Computed values

- RbYSTe [R3m]: HSE06 hybrid DFT computed bandgap energy 2.06 eV